Simulation summary

With DFT-r2SCAN, we obtain for Co$_3$Cu$_6$Ag$_2$Au$_2$Al$_6$ (space group I4/mmm, #139) a bulk modulus of 149 GPa.

Calculations on Cr$_8$TiSn$_7$As$_8$O$_{48}$ (space group C2, #5) with r²SCAN+U (remark: the magnetic order is undecided) yield a largest atomic moment of 2.42 μB, a magnetisation of 0.00 T and a lead of parallel spins over the best other order of -1.3 meV per magnetic atom.